{"formula": "Ta4AlSi", "sg": "I422", "xc": "rev-vdW-DF2", "DOS near E_F (about ±0.2 eV) [states/eV per atom]": 0.621}
{"formula": "Ga3Al2N2P3", "sg": "R3m", "xc": "DFT (PBEsol)", "remark": "doubtful: differences from other cells or methods may come from unequal k-meshes, smearings or other settings", "lowest zone-center optical phonon frequency (negative if imaginary) [1/cm]": 55.59}
{"formula": "CdHgZn2Te4", "sg": "Amm2", "xc": "DFT (PBEsol)", "bulk modulus [GPa]": 46}
{"formula": "SrVP2O8", "sg": "C2/m", "xc": "PET-OMat-S (machine-learned potential)", "remark": "without LO-TO splitting", "highest Γ-point phonon frequency [1/cm]": 1133}